First-principles data

Within DFT-PBEsol, a single Os atom adsorbed on Rh(111) (remark: functionals disagree on its spin) is found to have a closest Rh separation at the energetically most favourable adsorption site of 2.32 Å, a height above the topmost atom of the clean surface at the most stable adsorption site of 1.64 Å, a Bader charge at the lowest-energy site of 0.10 e, a Hirshfeld spin moment (absolute value) of the adsorbed atom at its global-minimum adsorption site of 0.25 Bohr magnetons and a hcp-site energy referenced to the fcc site of -0.142 eV.